Within HSE06, Pb3S2Se (space group I4/mmm, no. 139) (under 1 GPa pressure) is found to have a change in volume of -1.756 %.
ZrPdSn (space group P63/mmc, no. 194) was studied in PET-OMAD-S (machine-learned potential), where its lowest optical phonon at the zone centre (negative if imaginary) equals 46.60 cm⁻¹.